Calculated properties

Formula  Symmetry  Case  Functional  Remark  Result
CsOH·3H2O  P21/c  substitutional chlorine impurity at the oxygen site, Wyckoff position 4e (0.0, 0.71, 0.1), at the chemical potential limit most favorable to the defect  r2SCAN+rVV10 with HSE06 band edges  -  formation energy (charge +1, Fermi level at VBM) -2.33 eV; formation energy (charge -1, Fermi level at VBM) 6.10 eV
double perovskite barium yttrium niobate  -  (111) slab, terminated by a half-occupied layer of Y, with BaO3 beneath, from the bulk band edges  r²SCAN  -  ionization potential (IP) 3.16 eV
Sn4Se3S  Pm  (10-1) surface, ending in Se over Sn, from the bulk band edges  HSE  -  E_vac − E_CBM 4.82 eV
Mg2Cu3Si  P63/mmc  (0001) surface, ending in half a plane of Mg over Si and, on the other side, ending in half a plane of Mg over 3 Cu  r²SCAN  -  mean surface excess energy per unit area 1.51 J/m²; isotropic part of the mean tensile surface stress 1.1 N/m
PrAuIn  P-62m  (11-21) slab, terminated by 2 Au, with 2 Pr beneath  r²SCAN  -  electron work function 3.39 eV
wurtzite aluminium nitride  -  pair made of a substitutional zirconium impurity at the aluminum site and an aluminum vacancy defect  PBE0  v_Al can rearrange into a lower defect  binding energy (Zr_Al• + v_Al• → (Zr_Al-v_Al)••, positive if bound) -0.53 eV; binding energy (Zr_Al• + v_Al× → (Zr_Al-v_Al)•, positive if bound) 0.41 eV; binding energy (Zr_Al• + v_Al′ → (Zr_Al-v_Al)×, positive if bound) 1.41 eV; binding energy (Zr_Al• + v_Al′′ → (Zr_Al-v_Al)′, positive if bound) 1.81 eV; binding energy (Zr_Al• + v_Al′′′ → (Zr_Al-v_Al)′′, positive if bound) 2.23 eV
K2Co(HPO3)2·2H2O  C2/m  (100) surface, ending in H over K  r2SCAN+U  -  surface energy 0.25 J/m²
beta-bismuth(III) fluoride  -  (001) slab, terminated by F (out of 3 F), with 2 F (out of 3 F) and Bi beneath, from the bulk band edges  r²SCAN  -  E_vac − E_CBM 2.93 eV